{"formula": "amorphous InGaZnO4 of low density (5.24 g/cm³)", "case": "O atom (bonded to 1 In and 2 Ga; 3.02 Å from the defect) at interstitial H (charge -1; as H on metal; nearest metals In at 1.8 Å, In at 1.9 Å, Zn at 2.6 Å, Ga at 2.8 Å and In at 3.4 Å)", "xc": "r2SCAN", "remark": "such values missed their lab check; a learned potential made the glass; usually not the lowest form at this charge; includes a lasting rearrangement of the glass", "oxygen-17 quadrupolar coupling C_Q [MHz]": 4.64, "quadrupolar asymmetry parameter η_Q": 0.51}